Calculated properties

Q: What does DFT-HSE06 give for a (010) slab of PdGa3Sn [P21/m] (3.9 Å thick)?
A: The near-Fermi-level density of states (DOS, window half-width ≈ 0.2 eV) is 0.276 states/eV per atom.

Task: estimate the r2SCAN+SOC result for a (010) slab of NbW3Mo8 [Cmmm] (4.7 Å thick).
Answer: surface energy 3.88 J/m2

Q: What does DFT-HSE06 give for a neutral Ta-on-Hf antisite (site 2 of 2) in a sheet of Hf3TaSe8 (36-atom cell)?
A: The work function φ is 5.04 eV.

Task: estimate the DFT-HSE06 result for the (110) surface of Co2Pt2Cu [Imm2] (6.4 Å film) (remark: doubtful: the run may have ended in a false, metastable or unconverged electronic or spin state).
Answer: net magnetization 1.00 μB per atom

Task: estimate the SevenNet-l3i5 (machine-learned potential) result for a neutral Se vacancy (V_Se) (3-fold site) in In5Se8 [I-4m2] (Se-rich environment, 26 atoms per supercell) (remark: doubtful: it relaxed to a cell whose proportions differ from the given one's by over 8%).
Answer: ΔEf 0.12 eV

Q: What does rev-vdW-DF2 give for a substitutional Pb impurity at the Ga site (Pb_Ga) in TiRhPdGa [I-4m2] (site fraction 1/8)?
A: The near-Fermi-level density of states (DOS, window half-width ≈ 0.4 eV) is 0.602 states/eV per atom.

Q: What does DFT-r2SCAN give for Y2PtN2 [I4/mmm]?
A: The unit cell dimension a is 3.441 Å and the c is 12.69 Å.

Task: estimate the PET-OMat-S (machine-learned potential) result for a neutral Ge-on-S antisite (site 5 of 7) in GeBi4S7 [Cm] (36-atom cell, from the pure elements) (remark: doubtful: it includes the strain energy of another functional's geometry).
Answer: ΔEf 1.96 eV

Task: estimate the DFT-r2SCAN result for a substitutional Ge impurity at the Sb site (Ge_Sb) in CuSbAs2 [I-42d] (site fraction 1/8).
Answer: near-Fermi-level density of states (DOS, window half-width ≈ 0.4 eV) 0.178 states/eV per atom

Task: estimate the DFT-r2SCAN result for CdPb5S6 [C2/m].
Answer: hole conductivity effective mass (directional harmonic mean) 0.487 mₑ, Voigt–Reuss–Hill shear modulus 27.57 GPa, Young's modulus (Voigt–Reuss–Hill average) 71.03 GPa, E_mix (ref. PbS and CdS, both Fm-3m) 12.95 meV/atom, ν (Hill average) 0.288 and longitudinal wave velocity of the polycrystalline aggregate 3.579 km/s

Task: estimate the DFT-HSE06 result for a substitutional Cd impurity at the In site (Cd_In) (site 2 of 3) in In3B3P5As [P3m1] (site fraction 1/9).
Answer: near-Fermi-level density of states (DOS, window half-width ≈ 0.4 eV) 0.083 states/eV per atom

Q: What does PET-MAD-S 1.6 (machine-learned potential) give for a neutral S antisite on the Ge site (S_Ge) in Sr4GeS5 [I4] (40-atom supercell, referenced to the pure elements)?
A: The ΔEf is 2.05 eV.

Task: estimate the DFT-r2SCAN result for Fe6GaGe [P-6m2].
Answer: unit cell dimension a 5.164 Å and c 4.221 Å

Task: estimate the v2-sregTM result for a (100) slab of Mo3IrPt2 [P2/m] (9.7 Å thick).
Answer: work function φ 5.11 eV

Q: What does DFT-PBEsol give for a neutral Li antisite on the Cd site (Li_Cd) in RbLiCdS2 [I-4m2] (simulation box of 25 atoms) (remark: doubtful: the moment doesn't fit the electron count, so bands are partly filled on this k-mesh)?
A: The total spin magnetic moment of the cell is 0.503 Bohr magnetons and the highest spin magnetic moment among all atomic sites is 0.048 Bohr magnetons.

Task: estimate the SevenNet-l3i5 (machine-learned potential) result for NbCo2B2 [Cmc21] (remark: without LO-TO splitting).
Answer: highest optical phonon frequency at Γ 676 cm-1